First-principles data

Task: estimate the r2SCAN result for L10 TiAl(111) with a flat, clean surface (primitive surface cell).
Answer: surface interlayer relaxation Δd12/d0 (negative for contraction) -0.3 %